DFT results

Calculations on NbCoNaS$_{3}$ (P2$_{1}$/m) with HSE06 hybrid DFT yield a computed minimum vertical gap between the valence and conduction bands of 1.26 eV.
Calculations on monoclinic PuScLi₂Se₄ (P2/m, #10) with r2SCAN meta-GGA yield a μ_Sc of 0.03 μB and a μ_Pu of 4.77 μB.
With r2SCAN meta-GGA, we obtain for Ni$_{4}$Mg$_{2}$La$_{3}$ (C2/m) an ω$_{p}$ of 2.42 eV, a root-mean-square Fermi velocity of 3.03 ×10⁵ m/s, a product of electrical resistivity ρ and carrier mean free path λ of 27.6 ×10⁻¹⁶ Ω m², a minimum plasma energy ħω_p of 1.87 eV, a Drude plasma energy (maximum over directions) of 2.73 eV and a best-axis ρλ of 22.7 ×10⁻¹⁶ Ω m².
Calculations on CaAuZnSi2 (I-4m2) with r2SCAN meta-GGA yield a σ$_{abs}$/V for a small spherical nanoparticle in water at λ = 400–700 nm of 11 μm²/μm³ and a σ$_{abs}$/V for a small spherical nanoparticle in water at λ = 700–1350 nm of 8.2 μm²/μm³.
With r2SCAN+rVV10, we obtain for Bi$_{2}$CsCl$_{7}$ (Cmmm) a computed minimum direct band gap with spin-orbit coupling of 1.67 eV.
With r2SCAN meta-GGA, we obtain for Sn$_{4}$AuPt (P4/mmm) a λ at the reflectance dip of 420 nm and a reflectivity at the dip of 52 %.
With HSE06 hybrid DFT, we obtain for BiEuSr$_{2}$Na$_{3}$As$_{2}$ (Amm2) a computed band gap of 0.9 eV.
With r2SCAN meta-GGA, we obtain for RuCuF$_{7}$ (Imma) an elastic constant C$_{44}$ of 12.6 GPa, an elastic constant C$_{55}$ of 14.9 GPa and an elastic constant C$_{66}$ of 13.5 GPa.